| Compound | System | Functional | Remark | Result |
|---|---|---|---|---|
| reaction N2H4* → 2 NH2* on Mo(321) precovered with 1.2 PhEt per nm² | 1.67 nm² cell, PhEt: ethylbenzene | RPBE//rev-vdW-DF2 | any barrier to entering the layer is left out | energy of the transition state relative to the gas-phase reactant -0.70 eV |
| amorphous ZrO2 film on amorphous Al2O3 | O vacancy (charge +2; 2.0 Å into the amorphous Al2O3 from the interface; nearest its centre are O at 1.8 Å, Al at 2.0 Å and Al at 2.0 Å) in a stack | PBEsol on HSE06 geometries | atoms' shifts narrowly missed their lab check; one small model of the interface; includes a wider rearrangement of the stack | initial-state O 1s binding-energy shift caused by the defect (one atom 3.4 Å from the defect's centre, the higher in value of 2 sorts there) 0.45 eV; initial-state Al 2p binding-energy shift caused by the defect (one atom 3.4 Å from the defect's centre) 1.03 eV; initial-state O 1s binding-energy shift caused by the defect (one atom 3.5 Å from the defect's centre) 0.18 eV; initial-state Al 2p binding-energy shift caused by the defect (one atom 3.6 Å from the defect's centre) 0.76 eV |
| Y atom at the [1-210]-axis symmetric tilt grain boundary on the (10-12) plane of hcp Ru | Ru substitutional site, 1.3 Å off the boundary plane, 1 solute/0.69 nm² | r2SCAN meta-GGA | this method missed its lab check | segregation energy from a substitutional site in bulk Ru (negative if bound) -0.57 eV |
| Zn–Se oxidation by H2O2(aq) in ZnSe modeled as the Zn(OH)(H2O)2-SeH cluster | reactants plus 3 explicit H2O, etchant conc. 1 M, multistep oxidative route | ωB97M-V/C-PCM//B3LYP-D4 | this method missed its lab check; probably too high, as this functional overestimates saddles with a long O-O bond; the metal has fewer neighbors than in many solids, so may react far more easily than its film; the metal may hold too few waters; ωB97M-V's barriers on metals are below measured ones | Gibbs energy barrier at 25 °C (largest rise from the reactants or any minimum reached first) 120.9 kJ/mol; log10 of the Eyring rate per bond in s⁻¹ (25 °C, 1 mol/L of etchant) -8.4 |
| gallium zinc oxide (amorphous, 1 Ga per 2 Zn) | O atom (neighbours Zn at 1.82 Å (which has 3 O), Ga at 1.87 Å (4 O), Zn at 1.97 Å (4 O); 3.85 Å from the defect) at an O vacancy with one H 2.1 Å away (charge +1; as H on metal; the missing O was bonded to 3 Ga; the metals nearest to the vacant site are Ga at 1.9 Å, Ga at 2.2 Å, Ga at 2.4 Å, Zn at 2.6 Å and Zn at 2.7 Å) | r²SCAN ΔSCF | not checked against measurements; a learned potential made the glass; without the cell's charged background, about 0.2 eV higher per unit of positive charge | core-level O 1s binding-energy shift (relative to its element's mean in the defect-free film) 0.37 eV |
| GaN | complex formed by a manganese-for-gallium substitution and a calcium-for-gallium substitution (Mn_Ga–Ca_Ga), charge -1, spin 2, about Cs symmetry, nucleus: Ga with 4 N at 1.94 to 1.95 Å, 3.14 Å from the atom with the most spin, mean of 2 alike | PBEsol on HSE06 geometries | - | quadrupole coupling eQVzz/h of ⁶⁹Ga -3.84 MHz; net spin on the atom (in its Voronoi cell) 0.012 electrons |
| protonolysis reaction WCl2F3(g) + HF(g) → WClF4(g) + HCl(g) | - | ωB97X-D3(BJ) | - | reaction entropy at 298 K and 1 bar -1.3 J/(mol K); zero-point contribution to the reaction enthalpy -4.5 kJ/mol |
| SiH3N(CH3)2* → SiH2N(CH3)2* + H* on NiSi(111) (Ni/Si-terminated) with 1.9 nm⁻² of preadsorbed acetylacetonate | 1.54 nm² cell, acac: acetylacetonate | rev-vdW-DF2 | this method missed its lab check on clean surfaces' barriers; the saddle has no imaginary mode on a rigid slab | energy of the transition state relative to the gas-phase reactant -0.13 eV |
| pristine rutile GeO2(110) | etch step CH3Cl(g) → CH3 (on 1 O) + Cl (on 1 Ge) (CH3Cl breaking its C-Cl bond), computational cell spanning 1.07 nm² in the surface plane | r²SCAN+rVV10 | sensitive to the slab's thickness | highest occupied level of the slab (before the step, relative to vacuum) -8.28 eV; lowest unoccupied level of the slab (before the step, relative to vacuum) -6.02 eV; change in the cell's outward dipole (at the transition state, from the surface before the step) 0.74 e Å |
| reaction SiF* → F* + Si* on Si-terminated ZrSi2(021) (axes c < a < b) | - | r²SCAN+rVV10//rev-vdW-DF2 | not checked against measurements | reaction energy (each species adsorbed separately) 0.00 eV |
| glassy Ga2O3 | O atom (bonded to 4 Ga; 2.42 Å from the defect) at interstitial H (charge -1; as a hydroxyl; nearest metals Ga at 2.3 Å, Ga at 2.5 Å, Ga at 2.7 Å, Ga at 2.8 Å and Ga at 3.0 Å) | HSE06 on r²SCAN geometries | such values missed their lab check; a learned potential made the glass; metals trap two of the electrons; includes a lasting rearrangement of the glass | quadrupole coupling C_Q of ¹⁷O 1.96 MHz |
| hydroxylated α-cristobalite SiO2(101) (single silanols, 4.9 OH/nm²) | reaction In-O-H* + Ti(OMe)4 → In-O-Ti(OMe)3* + MeOH (next cycle's ligand exchange; following O-H* + InMe3 → O-InMe2* + CH4 and then O-InMe2* + H2O → O-InMe(OH)* + CH4 and then O-InMe(OH)* + H2O → O-In(OH)2* + CH4; the grafted In is bonded to one O and one OH of the surface), calculated in a cell of 1.63 square nanometers | RPBE//r²SCAN+rVV10 | not checked against measurements; the starting surface has a lower form | adsorption energy before reaction (negative if bound) -0.37 eV; reaction energy (from the separated reactants to the separated products) 0.22 eV; reaction energy (from the separated reactants to the separated products, at the best site found) -0.37 eV; reaction energy (from the separated reactants to the adsorbed products, before desorption) 0.03 eV; desorption energy of the gaseous product 0.19 eV |